DFT results

Crystal & Symmetry & System & Method & Remark & Result \\
\hline
(100)-oriented MgIrZn2 surface & I4/mmm, #139 & 5.7 Å thick layer & MACE-MPA-0 (machine-learned potential) & - & surface energy 1.35 J/m2 \\
TaWS2Se2 & Pm, #6 & point defect Br_Se (site 1 of 4), 1 out of 8 & MS1 & doubtful: it includes the strain energy of another functional's geometry & substitution energy 1.15 eV \\